First-principles data

## ZrTa2 in I4/mmm, +3% uniaxial strain along [001]
DFT-PBEsol results
lowest optical phonon at the zone centre (negative if imaginary): 136.0 cm⁻¹